Compound, Case, Method, Remark, Result
electron-impact cracking of Co(OH)2 gas to Co(OH)⁺ + OH + 2e⁻, -, PBE0-D3(BJ)//ωB97X-D3(BJ), not checked against measurements, thermochemical threshold E_th(0 K) 12.17 eV
rhombohedral antimony tritelluride, "Sb-site W, with the pure elements as reservoirs", rev-vdW-DF2 with HSE06 band edges, an unsure finite-size correction; not checked against measurements, ΔH_f (E_F = E_VBM + E_g/2) 1.90 eV; thermodynamically stable charge state at E_F = E_VBM + E_g/2 0.00 e
"GaN (wurtzite), Sc content 8.33% of cation sites", "(0001) film at +2% biaxial strain, one quasi-random Ga44Sc4N48 cell", r2SCAN+rVV10, -, volume per cation site 23.72 Å³; lattice constant ratio (c/a) 1.567; internal parameter u averaged over the cell 0.3841; half the trace of the in-plane stress tensor (tensile positive) 7.6 GPa
amorphous HfO2 with 6.7 OH per nm², "reaction [C4H11O3P]* + Ru(tmm)(CO)3 → [C4H11O3P]Ru(tmm)(CO)2* + CO (Ru(tmm)(CO)3 = tricarbonyl(trimethylenemethane)ruthenium) at a full inhibitor layer of butylphosphonic acid (bound by BuPO3H2 + OH* → PC4H10O3* + H2O; 3.3 per nm²), 1.19 nm² cell, gas at 10 Pa", transition-state theory on rev-vdW-DF2//r2SCAN+rVV10, not checked against measurements; one patch of a glass that a learned potential made; with estimated vibrations, "activation energy of the reaction from the adsorbed state, from the local Arrhenius slope at 250 °C 2.37 eV; log10(k/s⁻¹) from the adsorbed state at 250 °C -9.6; common logarithm of the rate coefficient for the reverse process (per second) at 250 °C 8.8; log10 of the probability of reaction per gas-surface collision at 250 °C -23.2"
gas-phase dissociative ionization e⁻ + 2-C4F6 → CF3CCCF2 + F⁺ + 2 e⁻, parent molecule: hexafluoro-2-butyne, ωB97M-V//ωB97X-D3(BJ), -, thermochemical threshold E_th(0 K) 22.33 eV
AlBr2Cl(ads) → AlBr2(ads) + Cl(ads) on Al-terminated γ-TiAl(110), -, harmonic transition-state theory on rev-vdW-DF2, this method missed its lab check on barriers, log10 of the rate constant of the forward reaction in s⁻¹ at 200 °C 10.9; log10 of the rate constant of the forward reaction in s⁻¹ at 300 °C 11.3; log10 of the rate constant of the forward reaction in s⁻¹ at 400 °C 11.5; log10 of the reverse reaction rate per site in s⁻¹ at unit coverages and 300 °C 11.8; log10 of the reactive uptake coefficient per gas-surface collision at T = 300 °C 0.0
dissociative electron attachment to gas-phase ZrClBr2 yielding ZrBr2⁻ + Cl, -, PBE0-D3(BJ)//ωB97X-D3(BJ), not checked against measurements; a ground state's spin is unsure, thermochemical threshold E_th(0 K) 3.85 eV
gaseous Hf(NMe2)2(OEt)⁻, "singlet, anion of: bis(dimethylamido)(ethoxo)hafnium", ωB97X-D3(BJ), -, minimum Hf–N distance between central atom and ligand 2.077 angstrom; max. central atom-ligand distance d(Hf-N) 2.088 angstrom; interatomic distance d(Hf-O) 1.958 angstrom; N–Hf–N angle 107 deg; smallest N–Hf–O bond angle 113 deg; largest N–Hf–O bond angle 138 deg
amorphous Al2O3 film surface with an areal OH density of 7.2/nm², "reaction WOCl4 → WOCl3* + Cl* (with one of the surface's O pulled off it and onto the W in the product's settled form), 1.11 nm² cell", ωB97M-V//r2SCAN+rVV10, r2SCAN+rVV10 missed its lab check on barriers; a higher saddle may lie on the way; one patch of a glass that a learned potential made; other bonds change too; the slab has a lower form, E_TS − E(separated reactants) -1.25 eV
IrF6* + AlH3* → IrF5* + AlH3F* on Ir(111), -, r2SCAN+rVV10//rev-vdW-DF2, this method puts whole depositions too far uphill; a bond is so stretched that an adsorbate may be little more than its pieces, Δ_rE for separately adsorbed species -3.39 eV
[Mn(HO2)(H2O)5]²⁺ = [Mn(O2)(H2O)4]⁺ + H2O + H⁺ (aqueous), "ligand, in any protonation state: peroxide", r2SCAN-D4/SMD//B3LYP-D4 with 12 explicit outer waters, the same calculation in ωB97M-V/SMD missed its lab check; the method's mean absolute error on like measurements is 2.6 log units; spin-contaminated, acid dissociation exponent at 25 °C 2.3
GaF3(01-12) with a single GaF3 unit added, "reaction Ga(CH3)2* + F* + CH4(g) → Ga(CH3)3* + HF(g) at the added Ga atom (originally bonded to 6 F), 2.01 nm² cell", r2SCAN+rVV10, not checked against measurements; a state may be metastable, ΔE of ligand uptake 2.03 eV